Calculated properties

compound  space group  method  result
C11H10O4  P-1  r2SCAN+rVV10  mean atoms-in-molecules (AIM) charge on C 0.32 e; mean atoms-in-molecules (AIM) charge on H 0.13 e; mean atoms-in-molecules (AIM) charge on O -1.20 e
KBaAs  P63/mmc  r2SCAN+rVV10  mean atoms-in-molecules (AIM) charge on K 0.70 e; mean atoms-in-molecules (AIM) charge on Ba 1.23 e; mean atoms-in-molecules (AIM) charge on As -1.93 e
Rb2ZrCl8  C2/m  r2SCAN+rVV10  mean atoms-in-molecules (AIM) charge on Rb 0.89 e; mean atoms-in-molecules (AIM) charge on Zr 2.47 e; mean atoms-in-molecules (AIM) charge on Cl -0.53 e
CsCeTeSe  P-3m1  r2SCAN+rVV10  mean atoms-in-molecules (AIM) charge on Cs 0.76 e; mean atoms-in-molecules (AIM) charge on Ce 1.77 e; mean atoms-in-molecules (AIM) charge on Te -1.23 e; mean atoms-in-molecules (AIM) charge on Se -1.30 e
V2Ni9Sb  P4/mmm  DFT (r2SCAN)  mean atoms-in-molecules (AIM) charge on V 1.15 e; mean atoms-in-molecules (AIM) charge on Ni -0.28 e; mean atoms-in-molecules (AIM) charge on Sb 0.21 e
MnGaAm3S7  P63  DFT (r2SCAN)  mean atoms-in-molecules (AIM) charge on Mn 1.24 e; mean atoms-in-molecules (AIM) charge on Ga 1.31 e; mean atoms-in-molecules (AIM) charge on Am 1.77 e; mean atoms-in-molecules (AIM) charge on S -1.12 e
Ca6LaZn2  C2/m  DFT (r2SCAN)  mean atoms-in-molecules (AIM) charge on Ca 0.78 e; mean atoms-in-molecules (AIM) charge on La 0.38 e; mean atoms-in-molecules (AIM) charge on Zn -2.54 e
Hg2SeS  P3m1  r2SCAN+rVV10  mean atoms-in-molecules (AIM) charge on Hg 0.51 e; mean atoms-in-molecules (AIM) charge on Se -0.44 e; mean atoms-in-molecules (AIM) charge on S -0.59 e
C16H16N2O  P21  r2SCAN+rVV10  mean atoms-in-molecules (AIM) charge on C 0.13 e; mean atoms-in-molecules (AIM) charge on H 0.11 e; mean atoms-in-molecules (AIM) charge on O -1.26 e; mean atoms-in-molecules (AIM) charge on N -1.29 e
MnAl2Se3S  P1  DFT (r2SCAN)  mean atoms-in-molecules (AIM) charge on Mn 1.17 e; mean atoms-in-molecules (AIM) charge on Al 2.26 e; mean atoms-in-molecules (AIM) charge on Se -1.40 e; mean atoms-in-molecules (AIM) charge on S -1.50 e
Ti4SiAsN2  P-6m2  DFT (r2SCAN)  mean atoms-in-molecules (AIM) charge on Ti 1.53 e; mean atoms-in-molecules (AIM) charge on Si -1.15 e; mean atoms-in-molecules (AIM) charge on As -1.21 e; mean atoms-in-molecules (AIM) charge on N -1.89 e
Rb2MgGaSb2  Ibam  r2SCAN+rVV10  mean atoms-in-molecules (AIM) charge on Rb 0.72 e; mean atoms-in-molecules (AIM) charge on Mg 1.49 e; mean atoms-in-molecules (AIM) charge on Ga 0.15 e; mean atoms-in-molecules (AIM) charge on Sb -1.54 e